{"formula": "TaVMoO8", "sg": "P1", "case": "P1 order with 100% unlike pairs", "xc": "LDA", "remark": "doubtful: the cell's symmetry or starting geometry may have kept it from a lower structure", "hole mass (harmonic mean over directions) [m_e]": 1.769}
{"formula": "Sn3PbO4", "sg": "Cm", "xc": "rev-vdW-DF2", "density [g/cm³]": 7.159, "mean distance to the nearest neighbour [Å]": 2.169, "lattice constant a [Å]": 5.122, "lattice constant b [Å]": 4.713, "lattice constant c [Å]": 12.06, "β of the conventional cell [°]": 91.48}